FeSn3 (I41/acd); r²SCAN; absolute local spin moment on Fe including SOC: 2.48 μ_B; net μ_spin (SOC): 2.23 μB per formula unit